Computed values

Compound; Space group; Case; Functional; Remark; WF [eV]
V2AlN; R-3m; (11-20) surface, 7.1 Å film; HSE06; -; 3.83
HfSeTe; -; neutral missing Se atom (V_Se) (site 2 of 3) in a sheet, 27-atom cell; r2SCAN+D3(BJ); doubtful; 4.51
Hf2AsP; R3m; (11-20) surface, 10.9 Å film; mBEEF; -; 4.00
Nb2TaHfC4; R3m, No. 160; (11-20) surface plane, 7.9 Å film; PBEsol; -; 3.78
Cu7Ag2; Immm, No. 71; (110) surface plane, 8.4 Å film; r2SCAN-L; -; 4.57
SnNbTa; I4mm, No. 107; (100) surface plane, 3.5 Å film; LDA; doubtful; 4.18
Ni4Pd4Rh; I4/mmm, No. 139; (110) surface plane, 11.2 Å film; r²SCAN; -; 4.84
ZnIrSr2; R3m, No. 160; (11-20) surface plane, 15.1 Å film; r²SCAN; -; 2.85
In4AuRh; -; thin film exposing the (101) face, about 7 Å thick ({111} on the underlying cubic axes), with Ga for the outermost In; HISS+SOC; -; 4.26
AgBa2O4; I4/mmm, No. 139; (001) surface plane, 6.4 Å film; HSE12s; -; 3.81
Zr2Co2Sn; P4/mbm; (100) surface, 3.5 Å film; HSE06; -; 3.43
Sn2S3Se; -; I substituting for Se in a sheet, 1 in 6; r2SCAN+D3(BJ)-ATM; doubtful; 5.02
CaGaAl2; Pnma; (001) surface, 5.6 Å film; r²SCAN; doubtful; 3.80
In3Cu; P21/m, No. 11; (110) surface plane, 10.6 Å film; HSE06; -; 3.93
SnCd4S4Se; R3m, No. 160; (11-20) surface plane, 5.8 Å film; PBEsol; doubtful: the cell's symmetry or starting geometry may have kept it from a lower structure; 4.77
Nb2HfN; P4/nmm, No. 129; (100) surface plane, 4.9 Å film; PBEsol; -; 3.61